Task: estimate the one-shot HSE06 on r2SCAN+rVV10 orbitals and geometries result for a free-standing (110) slab of monoclinic (P21/c) ZrO2 with 8 cation layers (with 1 × (O added as a peroxide) on each face per 39 Å² cell) (remark: not checked against measurements).
Answer: γ_surf (mean of both faces, relative to the crystal and free O2 at 0 K) 1.54 J m⁻², formation energy relative to monoclinic P21/c bulk and gas-phase O2 at 0 K 461.7 meV per cation, E_ads per O bound as peroxide (vs. bare film + O2, negative if favorable) 0.392 eV and ionization energy shift with respect to the bare film (referenced to the bulk band edge, average of both faces) 0.49 eV

Q: What does HSE06 on r2SCAN+rVV10 geometries give for a free-standing (110) slab of monoclinic (P21/c) HfO2 with 6 cation layers (bare) (remark: not checked against measurements)?
A: The γ_surf (mean of both faces) is 1.50 J m⁻², the E − E(bulk monoclinic P21/c) is 590.8 meV per cation and the vacuum-level difference ΔE_vac between the two sides (absolute value) is 0.00 eV.

Q: What does r2SCAN on r2SCAN+rVV10 geometries give for a free-standing Hf0.5Zr0.5O2 slab (parent phase: polar orthorhombic Pca21, orientation: (101), cation layers: 4) (polar axis c, Hf and Zr in alternate planes, with 3 H2O taken up on each face and 1 × (H⁺ taken off on the positive face and H⁺ added on the negative face) per 37 Å² cell) (remark: not checked against measurements)?
A: The γ_surf (mean of both faces, relative to the crystal and free H2O at 0 K) is -0.15 J m⁻², the formation energy relative to monoclinic P21/c bulk and gas-phase H2O at 0 K is -32.4 meV per cation, the bulk energy difference ΔE, parent phase minus monoclinic (P21/c) phase is 54.6 meV per cation and the H2O adsorption energy per cell relative to the bare film (negative = favorable) is -9.129 eV.